{"formula": "cubic bismuth oxide Bi2O3", "sg": "Fd-3m", "case": "(111) plane strained biaxially by +1%", "xc": "DFT-LDA", "computed lowest direct band-gap energy E_dir [eV]": 2.268, "expt.": "unstrained Bi2O3 (β, tetragonal, P-421c): band gap 2.58 eV"}
{"formula": "aktashite (Cu6Hg3As4S12)", "xc": "DFT-LDA", "computed lowest direct band-gap energy E_dir [eV]": 0.322}
{"formula": "rhombohedral lanthanum yttrium aluminum oxide LaYAl2O6", "sg": "R32", "case": "(0001) plane strained biaxially by -2.4%", "xc": "DFT-LDA", "computed lowest direct band-gap energy E_dir [eV]": 4.397}
{"formula": "YSc3AlN5", "sg": "Cm", "xc": "GGA-PBEsol", "remark": "doubtful: the gap is so narrow that the bands may be crossed or inverted", "computed lowest direct band-gap energy E_dir [eV]": 1.079}